Compound; Space group; Method; Result
RuY3O7; C222_1; DFT (r2SCAN); "electron DOS effective mass 1.9 m₀; conduction band effective density of states Nc at room temperature 6.4e+19 per cm³; energy offset of the next same-spin conduction band 0.48 eV; effective hole mass 4.4 m₀; hole DOS mass mdh 12 m₀; effective DOS Nv (T = 300 K) 1.1e+21 per cm³"
NpNaKBr6; P-31c; r²SCAN+rVV10; total magnetic moment per atom 0.3 μB per atom
C16H14CaN2O4; C2/c; r²SCAN+rVV10; elastic stiffness constant C46 3.7 GPa
InCu2Ca5; I4/mcm; DFT (r2SCAN); interband ε2 averaged over 800–2500 nm 35
OsCuBr6; C2/m; r²SCAN+U+rVV10; maximum integrated spin magnetization within an atomic sphere 1.13 Bohr magnetons
Ir3CaGe7; R-3c; DFT (r2SCAN); "σ_abs/V for a small spherical nanoparticle in water at λ = 400–700 nm 8.6 μm²/μm³; σ_abs/V for a small spherical nanoparticle in water at λ = 700–1350 nm 3.5 μm²/μm³"
UCoTlSe3; Cmcm; r²SCAN+rVV10; valence-band separation Ev1 − Ev2 within the VBM spin channel 0.00 eV
PdMg4Y; Pmma; DFT (r2SCAN); "n(Y 4d) per atom summed over filled states 2.5; occupied Y 4d band center relative to the Fermi level -1.30 eV; n(Pd 4d) per atom summed over filled states 9.6; occupied Pd 4d band center relative to the Fermi level -3.46 eV"